DFT results

SevenNet-l3i5 (machine-learned potential) gives monoclinic Sc3Se2Te2 [C2/m, #12] a lowest Γ-point phonon frequency excluding acoustic modes (imaginary reported as negative) of 63.44 cm^-1.
HSE predicts that rhombohedral Y2IrNi3 [R-3m, #166] has a lowest Γ-point phonon frequency excluding acoustic modes (imaginary reported as negative) of 101.1 cm^-1.